DFT results

[hybrid DFT (HSE06)] MoSe4Br [P-1]: calculated energy gap = 1.79 eV
[DFT (r2SCAN)] rhombohedral NaTl2IrO6 [R3]: calculated energy gap = 0.00 eV
[hybrid DFT (HSE06)] orthorhombic LiHgSBr [Pmma]: calculated energy gap = 3.78 eV
[GW (G₀W₀@r2SCAN)] rhombohedral gallium selenate (Ga2(SeO4)3) [R-3]: calculated energy gap = 6.10 eV
[hybrid DFT (HSE06)] LiAgMgF4 [Imma]: calculated energy gap = 4.26 eV
[hybrid DFT (HSE06)] SrPuBr4 [R-3m]: calculated energy gap = 1.50 eV
[DFT (r2SCAN)] hexagonal Cs3NbF8 [P63mc]: calculated energy gap = 3.79 eV
[hybrid DFT (HSE06)] orthorhombic Ba4B11O20F [Cmc21]: calculated energy gap = 6.69 eV
[hybrid DFT (HSE06)] trigonal Sr3Fe2GeO9 [P-3m1]: calculated energy gap = 0.00 eV
[DFT (r2SCAN)] La2Mn2GeSi [P4mm]: calculated energy gap = 0.00 eV
[hybrid DFT (HSE06)] α-MnMoO4 [C2/m]: calculated energy gap = 3.54 eV
[DFT (r2SCAN)] tetragonal Cu10ZnFe4Sn5S20 [I-42m]: calculated energy gap = 0.46 eV